Simulation summary

Pb₂ZnO₃ in P3̄m1 was studied in PBEsol+D3(BJ), where its formation enthalpy equals -0.99 eV atom⁻¹.